Calculated properties

Formula & Symmetry & System & Theory & Volume [Å³ per atom] \\
\hline
Si$_{3}$Ge$_{6}$C & R3m, No. 160 & under uniaxial strain of +2% in the [0001] direction & PBEsol & 20.0 \\
Cd$_{6}$SnSiNF & F$\bar{4}$3m, No. 216 & - & PBEsol & 19.7 \\